Simulation summary

Task: estimate the DFT-r2SCAN result for MoZrSc2N4 (Pmmn).
Answer: density 6.31 g/cm³, energy above competing phases -28 meV/atom and cohesive energy 6.59 eV/atom